Simulation summary

monoclinic KLa2NbO6 (C2/m) by DFT (PBEsol) -> cell volume per atom 15.4 Å³/atom
Co4AlIn2Ge (Pmmm), +3% biaxial strain in the (001) plane by CHGNet 0.3.0 (machine-learned potential) -> lowest optical phonon frequency at Γ (imaginary shown as negative) -112.3 cm-1